Simulation summary

Crystal & Symmetry & Case & Method & Remark & Ionization energy [eV] \\
\hline
BaTeSe$_{2}$ & C2/c & (001) face, 7.2 Å film & HSE06 & - & 5.15 \\
InScO$_{3}$ & R3m & (11$\bar{2}$0) face, 5.1 Å film & LDA & - & 6.12 \\
RuTlF6 & R-3m & (11-20) surface, 15.5 Å film & HSE06 & - & 9.47 \\
Ca$_{2}$MgWN$_{4}$ & Pmn2$_{1}$ & (110) face, 9.5 Å film & HISS & - & 4.47 \\
Ga$_{4}$SiO$_{8}$ & C2/m & (001) face, 15.1 Å film & HSEsol & - & 7.78 \\
antifluorite Mg$_{2}$C & - & (110) face, 7.7 Å film & r2SCAN & - & 4.00 \\
RhTeBr & P3m1 & ultrathin sheet, 1 layer & MGGAC & doubtful & 6.17 \\
InGaBP$_{3}$ & Cm & (010) face, 5.5 Å film & LDA & - & 5.41 \\
In$_{2}$Ga$_{2}$AsSb$_{3}$ & P3m1 & (11$\bar{2}$0) face, 11.0 Å film & SCAN+rVV10 & - & 4.81 \\
RbAgC$_{2}$ & P4/mmm & (110) face, 18.9 Å film & r2SCAN & - & 5.09 \\
K$_{2}$HfH$_{6}$ & P$\bar{6}$2m & (10$\bar{1}$0) face, 5.4 Å film & TASK & - & 3.52 \\
IrSF & - & ultrathin sheet & r2SCAN+rVV10 & doubtful & 6.00 \\